First-principles data

crystal & symmetry & functional & calculated band gap [eV] \\
\hline
tetragonal Na$_3$RhO$_4$ & I4/mmm, No. 139 & r2SCAN & 0.00 \\